compound & case & method & isotropic ¹³C hyperfine coupling a [MHz] & axial ¹³C hyperfine coupling b (A∥ = a + 2b) [MHz] & net spin on the atom (in its Voronoi cell) [electrons] & net s spin on the atom (in its PAW sphere) [electrons] & net p spin on the atom (in its PAW sphere) [electrons] \\
\hline
diamond (carbon) & vacancy-Si pair (Va$_{C}$–Si$_{C}$), charge 0, spin 1, about D3d symmetry, nucleus: C with 4 C at 1.53 to 1.55 Å, 2.46 Å from the atom with the most spin, mean of 12 alike & hybrid DFT (HSE06) & 4.04 & 1.39 & 0.018 & 0.002 & 0.013 \\
4H-silicon carbide & Pt substitutional on Si (Pt$_{Si}$), 4H polytype, charge -1, spin 3/2, on the hexagonal site of Si, about C3v symmetry, nucleus: C with 4 Si at 1.87 to 1.90 Å, 4.8 Å from the atom with the most spin, mean of 3 alike & hybrid DFT (HSE06) & 3.92 & 0.59 & 0.016 & 0.002 & 0.008 \\